Relaxed structures from a DFT study of interstitial B at the 90° Shockley partial in C (Fd-3m)

They can include metastable forms and reference structures, such as a clean host or a free molecule. Learned potentials proposed many of the starting structures, and made any amorphous part.

The defect in the dipole's cell (BC576, charge -3), relaxed in r2SCAN:
577
Lattice="12.3639 -12.4029 0.0097 13.8274 12.4029 -0.0127 0 0 10.0687" pbc="T T T"
C 12.927 -10.569 0.019
C 14.337 -10.04 0.018
C 9.929 -8.505 0.013
C 14.278 -8.499 0.012
C 11.371 -7.986 0.012
C 15.698 -7.969 0.006
C 6.94 -6.443 0.011
C 11.342 -6.437 0.009
C 15.679 -6.45 0.003
C 8.406 -5.909 0.004
C 12.792 -5.931 0.008
C 12.805 -4.392 0.007
C 14.256 -3.894 0.004
C 5.402 -3.847 0.004
C 9.895 -3.836 0.006
C 14.316 -2.368 0.004
C 22.79 -2.373 -0.001
C 9.954 -2.284 0.008
C 15.766 -1.858 0.001
C 2.356 -1.816 0.017
C 11.466 -1.791 0.007
C 15.872 -0.381 0.005
C 24.057 -0.27 0
C 2.194 -0.249 0.036
C 11.618 -0.245 0.018
C 13.102 0.25 0.008
C 0.706 0.265 0.021
C 4.979 0.316 0.046
C 17.933 1.683 0.012
C 13.263 1.794 0.008
C 22.396 1.808 0.005
C 4.835 1.89 0.005
C 8.998 1.932 0.015
C 14.772 2.285 0.009
C 19.4 2.28 0.027
C 23.827 2.347 0.002
C 10.433 2.379 0.004
C 14.838 3.837 0.006
C 19.335 3.835 0.015
C 10.489 3.904 -0.001
C 16.331 4.334 0.009
C 11.939 4.396 0
C 20.798 4.388 0.006
C 11.955 5.93 -0.002
C 16.332 5.904 0.004
C 13.403 6.438 -0.001
C 17.799 6.437 0.004
C 13.378 7.984 -0.003
C 17.769 8.006 -0.001
C 10.481 8.489 -0.009
C 14.819 8.502 -0.002
C 14.751 10.051 -0.001
C 11.832 10.561 -0.009
C 8.771 0.449 0.173
C 7.271 0.46 0.841
C 6.947 1.946 1.137
C 17.836 -6.446 1.247
C 7.662 -3.807 1.234
C 7.671 -2.229 1.204
C 9.257 -1.737 1.25
C 15.263 0.19 1.233
C 20.464 0.207 1.231
C 15.479 1.733 1.247
C 8.328 2.478 1.245
C 5.481 4.455 1.226
C 10.761 -10.574 1.276
C 12.182 -10.048 1.276
C 12.114 -8.502 1.272
C 16.425 -8.475 1.259
C 9.18 -7.988 1.274
C 13.545 -7.986 1.27
C 9.148 -6.427 1.268
C 13.52 -6.448 1.267
C 19.279 -5.956 1.252
C 6.191 -5.93 1.271
C 10.61 -5.914 1.269
C 14.959 -5.94 1.264
C 19.276 -4.458 1.252
C 10.618 -4.359 1.268
C 14.968 -4.414 1.263
C 6.172 -4.343 1.26
C 20.716 -3.959 1.252
C 12.093 -3.863 1.268
C 16.408 -3.925 1.259
C 20.694 -2.47 1.259
C 16.439 -2.404 1.259
C 3.127 -2.324 1.276
C 12.156 -2.318 1.271
C 17.863 -1.978 1.26
C 22.06 -1.874 1.265
C 4.586 -1.762 1.283
C 13.636 -1.823 1.266
C 13.764 -0.274 1.274
C 21.914 -0.296 1.262
C 4.435 -0.201 1.344
C 9.51 -0.187 1.311
C 2.891 0.29 1.306
C 10.965 0.282 1.284
C 24.737 0.258 1.262
C 20.191 1.75 1.307
C 11.104 1.831 1.267
C 2.714 1.852 1.27
C 17.066 2.202 1.251
C 12.574 2.324 1.264
C 21.627 2.326 1.282
C 4.101 2.4 1.258
C 17.077 3.793 1.255
C 12.645 3.867 1.26
C 21.556 3.878 1.268
C 8.348 3.963 1.251
C 18.57 4.33 1.271
C 9.787 4.431 1.254
C 14.118 4.366 1.259
C 9.797 5.945 1.253
C 14.132 5.916 1.257
C 18.549 5.919 1.263
C 15.595 6.429 1.258
C 11.233 6.45 1.253
C 11.212 7.983 1.251
C 15.567 7.988 1.257
C 12.64 8.5 1.253
C 17.02 8.523 1.258
C 12.577 10.045 1.252
C 13.994 10.569 1.255
C 13.85 12.141 1.259
C 18.159 -0.52 1.391
C 19.57 -0.539 2.143
C 7.367 -0.156 2.316
C 19.949 -1.983 2.436
C 6.207 2.47 2.433
C 12.931 -10.567 2.536
C 14.34 -10.037 2.536
C 9.932 -8.502 2.535
C 14.279 -8.498 2.529
C 11.374 -7.984 2.532
C 15.7 -7.975 2.523
C 15.68 -6.453 2.521
C 6.934 -6.45 2.531
C 11.345 -6.434 2.529
C 17.115 -5.95 2.513
C 8.403 -5.907 2.524
C 12.796 -5.928 2.527
C 12.81 -4.386 2.526
C 17.116 -4.447 2.516
C 8.398 -4.33 2.513
C 18.555 -3.981 2.52
C 14.267 -3.887 2.524
C 5.433 -3.817 2.523
C 9.889 -3.83 2.527
C 18.555 -2.511 2.512
C 22.804 -2.372 2.515
C 9.937 -2.274 2.532
C 14.327 -2.348 2.525
C 5.388 -2.22 2.515
C 15.782 -1.865 2.52
C 2.348 -1.819 2.529
C 11.457 -1.787 2.534
C 7.017 -1.695 2.451
C 15.911 -0.319 2.5
C 24.062 -0.269 2.521
C 2.188 -0.248 2.54
C 17.366 0.13 2.508
C 22.572 0.243 2.516
C 0.712 0.265 2.527
C 13.094 0.25 2.536
C 17.713 1.68 2.532
C 13.262 1.795 2.521
C 22.398 1.815 2.535
C 4.81 1.94 2.524
C 8.967 1.881 2.514
C 14.771 2.288 2.51
C 23.831 2.348 2.527
C 10.418 2.356 2.521
C 14.837 3.839 2.513
C 19.314 3.807 2.535
C 10.481 3.895 2.515
C 6.204 3.965 2.467
C 16.331 4.336 2.512
C 11.936 4.39 2.515
C 20.79 4.376 2.528
C 7.633 4.458 2.501
C 11.953 5.927 2.512
C 16.335 5.908 2.513
C 7.636 5.958 2.507
C 13.402 6.436 2.513
C 17.806 6.442 2.517
C 9.077 6.451 2.513
C 9.063 7.963 2.509
C 13.377 7.981 2.511
C 17.78 8.022 2.514
C 10.485 8.491 2.508
C 14.817 8.5 2.513
C 14.748 10.049 2.513
C 11.841 10.562 2.511
C 11.606 -0.243 2.552
C 8.818 0.32 2.552
C 19.36 2.173 2.575
C 5.029 0.444 2.698
C 19.322 -0.085 3.448
C 6.519 0.454 3.376
C 6.851 1.933 3.668
C 5.485 4.453 3.748
C 10.764 -10.576 3.797
C 12.184 -10.049 3.796
C 12.115 -8.502 3.792
C 16.425 -8.468 3.786
C 9.18 -7.982 3.794
C 13.547 -7.985 3.789
C 9.15 -6.425 3.786
C 13.522 -6.446 3.786
C 17.841 -6.442 3.768
C 6.186 -5.933 3.786
C 10.611 -5.912 3.786
C 14.961 -5.938 3.782
C 19.284 -5.947 3.777
C 10.62 -4.359 3.785
C 14.973 -4.412 3.782
C 19.28 -4.444 3.779
C 6.17 -4.348 3.78
C 12.097 -3.861 3.785
C 16.414 -3.923 3.779
C 20.703 -3.919 3.774
C 7.657 -3.809 3.771
C 16.459 -2.408 3.782
C 20.677 -2.378 3.769
C 3.117 -2.333 3.781
C 12.162 -2.317 3.787
C 7.662 -2.226 3.752
C 17.884 -1.95 3.786
C 22.072 -1.864 3.763
C 4.554 -1.763 3.779
C 13.644 -1.818 3.784
C 9.217 -1.737 3.81
C 18.001 -0.431 3.776
C 13.781 -0.271 3.786
C 21.93 -0.303 3.769
C 4.286 -0.193 3.841
C 15.263 0.219 3.774
C 2.842 0.284 3.809
C 10.914 0.289 3.82
C 24.756 0.255 3.775
C 11.094 1.832 3.786
C 15.453 1.765 3.775
C 2.711 1.856 3.788
C 12.571 2.324 3.779
C 16.993 2.258 3.77
C 21.637 2.349 3.815
C 4.102 2.417 3.786
C 8.293 2.397 3.755
C 17.05 3.818 3.773
C 8.331 3.926 3.76
C 12.644 3.868 3.775
C 21.56 3.885 3.79
C 18.55 4.335 3.781
C 9.778 4.413 3.769
C 14.116 4.367 3.773
C 9.791 5.936 3.768
C 14.131 5.916 3.772
C 18.543 5.92 3.776
C 11.233 6.441 3.768
C 15.593 6.427 3.772
C 11.214 7.972 3.764
C 15.565 7.984 3.771
C 12.643 8.495 3.768
C 17.016 8.519 3.771
C 12.585 10.04 3.768
C 14.002 10.567 3.772
C 13.867 12.14 3.773
C 9.362 -0.191 3.858
C 20.199 1.778 3.9
C 20.481 0.273 4.156
C 6.426 -0.177 4.83
C 14.281 -8.495 5.047
C 15.702 -7.965 5.042
C 6.928 -6.452 5.048
C 11.343 -6.435 5.046
C 15.686 -6.441 5.039
C 8.4 -5.914 5.04
C 12.797 -5.926 5.045
C 17.126 -5.934 5.031
C 12.811 -4.383 5.044
C 17.135 -4.418 5.035
C 8.401 -4.342 5.029
C 14.27 -3.883 5.041
C 18.584 -3.927 5.04
C 5.4 -3.847 5.038
C 9.893 -3.837 5.041
C 18.61 -2.398 5.048
C 22.81 -2.405 5.023
C 5.339 -2.292 5.028
C 9.953 -2.285 5.043
C 14.333 -2.342 5.043
C 15.794 -1.854 5.038
C 11.466 -1.79 5.043
C 6.792 -1.722 4.963
C 15.93 -0.304 5.037
C 24.086 -0.279 5.025
C 17.418 0.17 5.019
C 22.636 0.202 5.005
C 13.105 0.254 5.043
C 17.686 1.723 5.017
C 13.258 1.8 5.04
C 4.835 1.891 5.04
C 8.999 1.931 5.049
C 14.756 2.3 5.037
C 10.434 2.379 5.037
C 6.209 2.45 4.965
C 14.829 3.846 5.036
C 19.28 3.823 5.05
C 10.49 3.905 5.032
C 6.2 3.955 4.996
C 16.318 4.348 5.035
C 7.633 4.446 5.015
C 11.94 4.396 5.033
C 20.773 4.37 5.042
C 7.637 5.949 5.019
C 11.956 5.93 5.03
C 16.327 5.909 5.034
C 9.075 6.449 5.023
C 13.404 6.436 5.031
C 17.795 6.438 5.035
C 9.062 7.966 5.024
C 13.381 7.98 5.029
C 17.768 8.005 5.031
C 10.491 8.476 5.018
C 14.82 8.5 5.031
C 14.755 10.049 5.033
C 11.846 10.55 5.021
C 12.933 -10.568 5.056
C 14.341 -10.038 5.054
C 9.926 -8.51 5.053
C 11.371 -7.986 5.051
C 20.057 -1.897 5.095
C 2.358 -1.817 5.051
C 2.197 -0.249 5.072
C 11.619 -0.244 5.053
C 0.714 0.264 5.058
C 4.979 0.316 5.081
C 22.394 1.784 5.054
C 19.279 2.257 5.071
C 23.827 2.34 5.051
C 8.77 0.449 5.206
C 20.433 -0.407 5.496
C 7.271 0.46 5.875
C 7.67 -2.229 6.238
C 21.901 -0.426 6.165
C 6.947 1.945 6.171
C 10.765 -10.579 6.311
C 12.185 -10.049 6.312
C 12.116 -8.502 6.307
C 16.427 -8.474 6.293
C 9.159 -8.014 6.307
C 13.548 -7.983 6.305
C 9.135 -6.44 6.301
C 13.524 -6.443 6.301
C 17.839 -6.444 6.282
C 19.282 -5.958 6.286
C 6.184 -5.93 6.304
C 10.604 -5.92 6.303
C 14.966 -5.931 6.298
C 19.282 -4.46 6.292
C 10.615 -4.362 6.302
C 14.981 -4.399 6.297
C 6.169 -4.343 6.294
C 20.713 -3.963 6.311
C 12.094 -3.862 6.302
C 16.43 -3.904 6.293
C 7.66 -3.808 6.269
C 20.704 -2.468 6.326
C 16.48 -2.369 6.294
C 3.127 -2.325 6.31
C 12.158 -2.315 6.304
C 17.928 -1.893 6.295
C 22.107 -1.934 6.288
C 4.586 -1.762 6.318
C 13.642 -1.816 6.301
C 9.256 -1.737 6.284
C 13.775 -0.269 6.305
C 18.046 -0.332 6.272
C 9.509 -0.187 6.344
C 15.264 0.225 6.302
C 24.743 0.25 6.293
C 2.892 0.29 6.342
C 10.964 0.282 6.317
C 11.104 1.832 6.302
C 15.449 1.77 6.3
C 2.716 1.853 6.305
C 21.554 2.232 6.306
C 12.574 2.326 6.302
C 16.987 2.267 6.299
C 4.103 2.401 6.293
C 8.329 2.477 6.279
C 17.043 3.825 6.299
C 21.509 3.833 6.297
C 12.645 3.869 6.296
C 8.349 3.961 6.285
C 18.54 4.348 6.306
C 9.788 4.43 6.286
C 14.116 4.368 6.298
C 5.483 4.456 6.26
C 9.798 5.943 6.285
C 14.131 5.917 6.294
C 18.538 5.926 6.297
C 11.236 6.446 6.288
C 15.593 6.429 6.295
C 11.217 7.974 6.286
C 15.566 7.987 6.293
C 12.644 8.494 6.287
C 17.02 8.523 6.293
C 12.585 10.037 6.284
C 13.999 10.566 6.289
C 13.854 12.138 6.295
C 4.435 -0.201 6.379
C 19.903 1.717 6.36
C 19.511 0.164 6.468
C 7.367 -0.156 7.35
C 17.118 -5.946 7.545
C 17.124 -4.437 7.549
C 8.395 -4.333 7.546
C 18.563 -3.971 7.543
C 18.575 -2.489 7.549
C 5.387 -2.22 7.55
C 7.016 -1.695 7.485
C 24.039 -0.283 7.531
C 17.399 0.174 7.549
C 22.519 0.21 7.507
C 22.367 1.778 7.538
C 8.967 1.881 7.548
C 23.815 2.332 7.545
C 6.207 2.469 7.467
C 10.482 3.893 7.549
C 6.204 3.963 7.501
C 7.634 4.454 7.535
C 11.953 5.927 7.55
C 7.637 5.952 7.541
C 9.081 6.439 7.545
C 13.378 7.98 7.549
C 10.491 8.478 7.549
C 14.817 8.499 7.55
C 14.748 10.048 7.549
C 11.844 10.552 7.54
C 12.931 -10.568 7.569
C 14.34 -10.038 7.57
C 9.92 -8.516 7.562
C 14.28 -8.497 7.562
C 11.368 -7.99 7.562
C 15.701 -7.973 7.556
C 6.927 -6.454 7.561
C 11.342 -6.438 7.56
C 15.683 -6.449 7.554
C 8.397 -5.914 7.555
C 12.796 -5.928 7.559
C 12.811 -4.384 7.558
C 14.271 -3.881 7.555
C 5.432 -3.816 7.558
C 9.886 -3.832 7.56
C 22.817 -2.392 7.553
C 9.935 -2.275 7.564
C 14.332 -2.339 7.555
C 19.97 -1.959 7.597
C 2.348 -1.82 7.565
C 11.456 -1.788 7.567
C 15.793 -1.847 7.554
C 15.929 -0.299 7.567
C 2.187 -0.249 7.576
C 11.606 -0.243 7.58
C 0.708 0.263 7.563
C 8.818 0.32 7.586
C 13.095 0.252 7.571
C 17.676 1.723 7.579
C 13.262 1.797 7.565
C 4.81 1.94 7.559
C 14.77 2.292 7.571
C 19.274 2.261 7.6
C 10.419 2.356 7.556
C 14.835 3.841 7.562
C 19.277 3.828 7.576
C 16.325 4.34 7.565
C 11.936 4.389 7.553
C 20.771 4.365 7.557
C 16.332 5.911 7.558
C 13.402 6.435 7.551
C 17.803 6.446 7.556
C 9.069 7.943 7.551
C 17.778 8.023 7.55
C 5.029 0.444 7.733
C 19.647 -0.468 7.832
C 6.519 0.454 8.41
C 18.188 -0.486 8.635
C 6.85 1.933 8.702
C 10.752 -10.58 8.821
C 12.178 -10.052 8.824
C 12.112 -8.505 8.822
C 16.423 -8.47 8.82
C 9.175 -7.992 8.819
C 13.545 -7.986 8.82
C 9.146 -6.43 8.815
C 13.52 -6.447 8.817
C 17.838 -6.447 8.8
C 19.28 -5.952 8.806
C 6.188 -5.931 8.82
C 10.608 -5.916 8.817
C 14.961 -5.937 8.813
C 19.277 -4.454 8.81
C 10.618 -4.362 8.816
C 14.972 -4.409 8.813
C 6.171 -4.346 8.813
C 20.713 -3.951 8.811
C 12.094 -3.863 8.816
C 16.415 -3.916 8.807
C 7.657 -3.808 8.804
C 16.451 -2.389 8.806
C 20.692 -2.449 8.798
C 3.116 -2.333 8.817
C 12.16 -2.319 8.817
C 7.663 -2.226 8.786
C 17.886 -1.956 8.793
C 22.062 -1.875 8.798
C 4.554 -1.763 8.814
C 13.641 -1.821 8.816
C 9.218 -1.737 8.843
C 13.776 -0.271 8.814
C 21.914 -0.298 8.79
C 15.276 0.197 8.847
C 20.471 0.221 8.829
C 2.84 0.284 8.843
C 24.724 0.254 8.805
C 15.475 1.742 8.842
C 11.095 1.832 8.822
C 20.174 1.774 8.816
C 2.71 1.855 8.822
C 17.04 2.218 8.85
C 12.572 2.323 8.819
C 21.618 2.323 8.806
C 4.101 2.415 8.819
C 8.293 2.396 8.789
C 17.065 3.804 8.835
C 8.331 3.924 8.794
C 12.644 3.867 8.814
C 21.551 3.874 8.81
C 18.555 4.347 8.83
C 9.779 4.41 8.804
C 14.117 4.366 8.816
C 5.484 4.45 8.78
C 9.793 5.929 8.804
C 14.131 5.916 8.812
C 18.543 5.925 8.817
C 11.233 6.441 8.807
C 15.593 6.427 8.813
C 11.214 7.974 8.806
C 15.564 7.985 8.809
C 12.641 8.497 8.806
C 17.015 8.519 8.808
C 12.58 10.043 8.805
C 13.997 10.568 8.808
C 13.852 12.139 8.806
C 4.285 -0.194 8.876
C 9.363 -0.191 8.891
C 10.915 0.289 8.853
C 6.426 -0.177 9.865
C 6.793 -1.722 9.997
C 6.208 2.45 9.999
C 6.198 3.954 10.03
C 7.632 4.446 10.049
C 17.114 -5.946 10.062
C 17.118 -4.441 10.065
C 8.404 -4.339 10.062
C 18.552 -3.954 10.064
C 18.533 -2.465 10.064
C 5.34 -2.292 10.063
B 19.962 -1.901 10.065
C 19.878 -0.265 10.058
C 18.383 0.145 10.056
C 22.587 0.236 10.062
C 7.635 5.948 10.053
C 9.078 6.441 10.057
C 9.063 7.95 10.057
